| Compound | Symmetry | Case | Functional | Calculated bandgap [eV] |
|---|---|---|---|---|
| TaNb2In | P2/m | 1 + 1 superlattice | LDA | 0.00 |
| GaMgTi | P6₃/mmc | - | HSEsol | 0.00 |
| Ni₃W | P4/mmm | - | vdW-DF-cx | 0.00 |
| SrCaO2 | R-3m | 1 + 1 superlattice | DD-RSH-CAM | 6.43 |